Calculated properties

Calculations on the removal of one surface atom as SiBr2(g) on initially unpassivated silicon (111), 2×2 adatom model with rest atoms, after adsorbing 5.2 bromine atoms per nm² (1.53 nm^2 surface supercell) with rev-vdW-DF2//r2SCAN+rVV10 (remark: not checked against measurements; a rebuilt layer, which a real surface needn't reach; an upper bound) yield an E_rem, lowest value among the sites found, any ligands sourced from the surface of 3.14 eV.